Computed values

r²SCAN run on wurtzite AlN alloyed with Ca and Zr at 8.33% and 8.33% of the cation sites, respectively, (0001) film at +1% biaxial strain, one quasi-random Al40Ca4Zr4N48 cell, uniform polarization reversal through the layered hexagonal structure (remark: not checked against measurements) finished: ΔEsw (switching barrier) = 304.1 meV per formula unit, reaction energy of polarization switching, E_final − E_initial, without dopant rearrangement = 13.2 meV per formula unit, ½ΔP on switching, c-axis component = 116.7 μC/cm2
r²SCAN+rVV10 run on vacancy-compensated Sr-doped Pca2₁ ZrO2, Sr on 6.25% of cation sites and vacancies on 3.12% of O sites, (001) film at -2% biaxial strain, one quasi-random Zr30Sr2O62 cell, uniform polarization reversal with oxygen crossing the cation planes, through Pbcm (remark: not checked against measurements) finished: ΔEsw (switching barrier) = 106.7 meV per formula unit, reaction energy of polarization switching, E_final − E_initial, without dopant rearrangement = 0.0 meV per formula unit, ½ΔP on switching, c-axis component = 60.3 μC/cm2
HSE06 on r²SCAN+rVV10 geometries run on polar orthorhombic (Pca21) Hf0.5Zr0.5O2 with La on 6.25% of the cation sites, Ce on 3.12% of the cation sites and compensating vacancies on 1.56% of the O sites, stress-free, one quasi-random Zr15Hf14La2CeO63 cell, uniform polarization reversal through the tetragonal structure (remark: not checked against measurements; the tetragonal structure is distorted) finished: ΔEsw (switching barrier) = 45.8 meV per formula unit
HSE06 on r²SCAN+rVV10 geometries run on wurtzite Zn0.67Mg0.33O with Ca on 4.17% of the cation sites, stress-free, one quasi-random Zn30Mg16Ca2O48 cell, uniform polarization reversal through the layered hexagonal structure (remark: not checked against measurements) finished: ΔEsw (switching barrier) = 64.9 meV per formula unit
r²SCAN run on vacancy-compensated Pr-doped Pca2₁ HfO2, Pr on 12.5% of cation sites and vacancies on 3.12% of O sites, stress-free, one quasi-random Hf28Pr4O62 cell, lowest unconstrained path found for polarization reversal in 32 formula units (remark: not checked against measurements; the polar phase is strongly distorted) finished: ΔEsw (switching barrier) = 61.3 meV per formula unit
r²SCAN+rVV10 run on ferroelectric Pca21-phase ZrO2 with uncompensated V_O (3.12% of O sites), (001) film at 0% biaxial strain, Zr32O62 cell, uniform polarization reversal through the tetragonal structure (remark: not checked against measurements) finished: ΔEsw (switching barrier) = 45.4 meV per formula unit, reaction energy of polarization switching, E_final − E_initial, without dopant rearrangement = 0.1 meV per formula unit, ½ΔP on switching, c-axis component = 55.7 μC/cm2
GGA-PBEsol run on wurtzite AlN alloyed with Sr and Ti at 4.17% and 4.17% of the cation sites, respectively, stress-free, one quasi-random Al44Sr2Ti2N48 cell, lowest unconstrained path found for polarization reversal in 48 formula units (remark: not checked against measurements) finished: ΔEsw (switching barrier) = 78.6 meV per formula unit
GGA-PBEsol run on calcium-doped wurtzite ZnO (25% of cation sites), (0001) film at +2% biaxial strain, one quasi-random Zn36Ca12O48 cell, lowest unconstrained path found for polarization reversal in 48 formula units (remark: not checked against measurements) finished: ΔEsw (switching barrier) = 32.9 meV per formula unit
LDA run on vacancy-compensated Sc-doped Pca2₁ Hf0.5Zr0.5O2, Sc on 12.5% of cation sites and vacancies on 3.12% of O sites, (001) film at 0% biaxial strain, one quasi-random Hf14Zr14Sc4O62 cell, uniform polarization reversal through the tetragonal structure (remark: not checked against measurements) finished: ΔEsw (switching barrier) = 20.4 meV per formula unit, reaction energy of polarization switching, E_final − E_initial, without dopant rearrangement = 9.8 meV per formula unit, ½ΔP on switching, c-axis component = 41.5 μC/cm2
r²SCAN run on wurtzite ZnO alloyed with Na and In at 4.17% and 4.17% of the cation sites, respectively, stress-free, one quasi-random Zn44Na2In2O48 cell, lowest unconstrained path found for polarization reversal in 48 formula units (remark: not checked against measurements) finished: ΔEsw (switching barrier) = 54.3 meV per formula unit
HSE06 on r²SCAN+rVV10 geometries run on vacancy-compensated La-doped Pca2₁ ZrO2, La on 6.25% of cation sites and vacancies on 1.56% of O sites, (001) film at 0% biaxial strain, one quasi-random Zr30La2O63 cell, uniform polarization reversal through the tetragonal structure (remark: not checked against measurements) finished: ΔEsw (switching barrier) = 41.2 meV per formula unit
HSE06 on r²SCAN+rVV10 geometries run on wurtzite GaN with Zn on 12.5% of the cation sites and Ge on 12.5% of the cation sites, stress-free, one quasi-random Ga36Zn6Ge6N48 cell, uniform polarization reversal through the layered hexagonal structure (remark: not checked against measurements) finished: ΔEsw (switching barrier) = 453.7 meV per formula unit
GGA-PBEsol run on wurtzite AlN with Be on 16.7% of the cation sites and Ti on 16.7% of the cation sites, stress-free, one quasi-random Al32Be8Ti8N48 cell, uniform polarization reversal through the layered hexagonal structure (remark: not checked against measurements) finished: ΔEsw (switching barrier) = 104.2 meV per formula unit, reaction energy of polarization switching, E_final − E_initial, without dopant rearrangement = 0.1 meV per formula unit, ½ΔP on switching, c-axis component = 127.3 μC/cm2
GGA-PBEsol run on lutetium-doped wurtzite GaN (33.3% of cation sites), (0001) film at +3% biaxial strain, one quasi-random Ga32Lu16N48 cell, uniform polarization reversal through the layered hexagonal structure (remark: not checked against measurements) finished: ΔEsw (switching barrier) = 193.9 meV per formula unit, reaction energy of polarization switching, E_final − E_initial, without dopant rearrangement = 1.1 meV per formula unit, ½ΔP on switching, c-axis component = 95.1 μC/cm2
LDA run on vacancy-compensated Pr-doped Pca2₁ ZrO2, Pr on 6.25% of cation sites and vacancies on 1.56% of O sites, stress-free, one quasi-random Zr30Pr2O63 cell, lowest unconstrained path found for polarization reversal in 32 formula units (remark: not checked against measurements) finished: ΔEsw (switching barrier) = 24.3 meV per formula unit
r²SCAN run on Pca2_1 ZrO2:(La,Sc) with 6.25% La and 6.25% Sc on the cation sublattice and 3.12% charge-compensating V_O on the O sublattice, stress-free, one quasi-random Zr28La2Sc2O62 cell, uniform polarization reversal with the polar and spacer layers swapping roles (remark: not checked against measurements; a more distorted form of the stress-free polar phase is lower; includes an atom's hop to another site) finished: ΔEsw (switching barrier) = 25.4 meV per formula unit, reaction energy of polarization switching, E_final − E_initial, without dopant rearrangement = -1.2 meV per formula unit, ½ΔP on switching, c-axis component = 41.4 μC/cm2
r²SCAN+rVV10 run on vacancy-compensated Al-doped Pca2₁ Hf0.5Zr0.5O2, Al on 6.25% of cation sites and vacancies on 1.56% of O sites, (001) film at +1% biaxial strain, one quasi-random Hf15Zr15Al2O63 cell, uniform polarization reversal through the tetragonal structure (remark: not checked against measurements; the tetragonal structure is distorted) finished: ΔEsw (switching barrier) = 42.2 meV per formula unit, reaction energy of polarization switching, E_final − E_initial, without dopant rearrangement = 35.0 meV per formula unit, ½ΔP on switching, c-axis component = 39.4 μC/cm2
r²SCAN+rVV10 run on wurtzite AlN with Be on 25% of the cation sites and Si on 25% of the cation sites, stress-free, one quasi-random Al24Be12Si12N48 cell, uniform polarization reversal through the layered hexagonal structure (remark: not checked against measurements) finished: ΔEsw (switching barrier) = 365.9 meV per formula unit, reaction energy of polarization switching, E_final − E_initial, without dopant rearrangement = 1.9 meV per formula unit, ½ΔP on switching, c-axis component = 147.1 μC/cm2
HSE06 on r²SCAN+rVV10 geometries run on HfO2:Ti (Pca2₁, Ti on 6.25% of cation sites), (111) film at -2% biaxial strain, one quasi-random Hf30Ti2O64 cell, lowest unconstrained path found for polarization reversal in 32 formula units (remark: not checked against measurements) finished: ΔEsw (switching barrier) = 29.1 meV per formula unit
GGA-PBEsol run on vacancy-compensated Lu-doped Pca2₁ HfO2, Lu on 6.25% of cation sites and vacancies on 1.56% of O sites, (001) film at 0% biaxial strain, one quasi-random Hf30Lu2O63 cell, uniform polarization reversal with oxygen crossing the cation planes, through Pbcm (remark: not checked against measurements) finished: ΔEsw (switching barrier) = 171.1 meV per formula unit, reaction energy of polarization switching, E_final − E_initial, without dopant rearrangement = 2.4 meV per formula unit, ½ΔP on switching, c-axis component = 67.0 μC/cm2
HSE06 on r²SCAN+rVV10 geometries run on polar orthorhombic (Pca21) HfO2 with Al on 6.25% of the cation sites and Nb on 6.25% of the cation sites, (001) film at -2% biaxial strain, one quasi-random Hf28Al2Nb2O64 cell, lowest unconstrained path found for polarization reversal in 32 formula units (remark: not checked against measurements; the path passes a structure below both polar states) finished: ΔEsw (switching barrier) = 34.3 meV per formula unit
HSE06 on r²SCAN+rVV10 geometries run on Pca2₁ ZrO2 with Ge on 6.25% and Sn on 6.25% of the cation sites, stress-free, one quasi-random Zr28Ge2Sn2O64 cell, uniform polarization reversal with oxygen crossing the cation planes, through Pbcm (remark: not checked against measurements) finished: ΔEsw (switching barrier) = 186.9 meV per formula unit
LDA run on wurtzite GaN alloyed with Ca and Ti at 8.33% and 8.33% of the cation sites, respectively, (0001) film at -2% biaxial strain, one quasi-random Ga40Ca4Ti4N48 cell, uniform polarization reversal through the layered hexagonal structure (remark: not checked against measurements) finished: ΔEsw (switching barrier) = 560.9 meV per formula unit, reaction energy of polarization switching, E_final − E_initial, without dopant rearrangement = 6.8 meV per formula unit, ½ΔP on switching, c-axis component = 138.6 μC/cm2
r²SCAN+rVV10 run on wurtzite AlN alloyed with Zn and Zr at 16.7% and 16.7% of the cation sites, respectively, (0001) film at -2% biaxial strain, one quasi-random Al32Zn8Zr8N48 cell, uniform polarization reversal through the layered hexagonal structure (remark: not checked against measurements) finished: ΔEsw (switching barrier) = 445.3 meV per formula unit, reaction energy of polarization switching, E_final − E_initial, without dopant rearrangement = -7.9 meV per formula unit, ½ΔP on switching, c-axis component = 130.3 μC/cm2
r²SCAN+rVV10 run on vacancy-compensated Sc-doped Pca2₁ HfO2, Sc on 12.5% of cation sites and vacancies on 3.12% of O sites, (111) film at -2% biaxial strain, one quasi-random Hf28Sc4O62 cell, uniform polarization reversal through the tetragonal structure (remark: not checked against measurements; includes an atom's hop to another site; the tetragonal structure is distorted) finished: ΔEsw (switching barrier) = 56.8 meV per formula unit, reaction energy of polarization switching, E_final − E_initial, without dopant rearrangement = 18.1 meV per formula unit, ½ΔP on switching, c-axis component = 52.2 μC/cm2, out-of-plane spontaneous polarization = 31.1 μC/cm2
r²SCAN run on ferroelectric Pca21-phase Hf0.5Zr0.5O2 with uncompensated V_O (3.12% of O sites), (111) film at +2% biaxial strain, one quasi-random Hf16Zr16O62 cell, uniform polarization reversal with oxygen crossing the cation planes, through Pbcm (remark: not checked against measurements) finished: ΔEsw (switching barrier) = 164.0 meV per formula unit, reaction energy of polarization switching, E_final − E_initial, without dopant rearrangement = -3.6 meV per formula unit, ½ΔP on switching, c-axis component = 70.8 μC/cm2
LDA run on Pca2₁ ZrO2 with Ba on 3.12% and Nb on 6.25% of the cation sites, stress-free, one quasi-random Zr29Nb2BaO64 cell, uniform polarization reversal with the polar and spacer layers swapping roles (remark: not checked against measurements) finished: ΔEsw (switching barrier) = 33.7 meV per formula unit, reaction energy of polarization switching, E_final − E_initial, without dopant rearrangement = 0.0 meV per formula unit, ½ΔP on switching, c-axis component = 56.6 μC/cm2
LDA run on ZrO2:Ti (Pca2₁, Ti on 12.5% of cation sites), (111) film at +2% biaxial strain, one quasi-random Zr28Ti4O64 cell, uniform polarization reversal with oxygen crossing the cation planes, through Pbcm (remark: not checked against measurements; the polar phase is strongly distorted) finished: ΔEsw (switching barrier) = 126.0 meV per formula unit, reaction energy of polarization switching, E_final − E_initial, without dopant rearrangement = 5.3 meV per formula unit, ½ΔP on switching, c-axis component = 74.7 μC/cm2
LDA run on wurtzite GaN alloyed with Mg and Ge at 25% and 25% of the cation sites, respectively, stress-free, one quasi-random Ga24Mg12Ge12N48 cell, uniform polarization reversal through the layered hexagonal structure (remark: not checked against measurements) finished: ΔEsw (switching barrier) = 359.1 meV per formula unit, reaction energy of polarization switching, E_final − E_initial, without dopant rearrangement = 15.0 meV per formula unit, ½ΔP on switching, c-axis component = 132.1 μC/cm2
GGA-PBEsol run on polar orthorhombic (Pca21) HfO2 with Y on 6.25% of the cation sites and compensating vacancies on 1.56% of the O sites, (111) film at -1% biaxial strain, one quasi-random Hf30Y2O63 cell, uniform polarization reversal through the tetragonal structure (remark: not checked against measurements) finished: ΔEsw (switching barrier) = 62.0 meV per formula unit, reaction energy of polarization switching, E_final − E_initial, without dopant rearrangement = 17.3 meV per formula unit, ½ΔP on switching, c-axis component = 51.3 μC/cm2
HSE06 on r²SCAN+rVV10 geometries run on Si-doped wurtzite ZnO with Si on 4.17% of cation sites and charge-compensating vacancies on 4.17% of cation sites, stress-free, one quasi-random Zn44Si2O48 cell, uniform polarization reversal through the layered hexagonal structure (remark: not checked against measurements) finished: ΔEsw (switching barrier) = 119.3 meV per formula unit
LDA run on vacancy-compensated Lu-doped Pca2₁ ZrO2, Lu on 6.25% of cation sites and vacancies on 1.56% of O sites, (111) film at +2% biaxial strain, one quasi-random Zr30Lu2O63 cell, lowest unconstrained path found for polarization reversal in 32 formula units (remark: not checked against measurements) finished: ΔEsw (switching barrier) = 11.9 meV per formula unit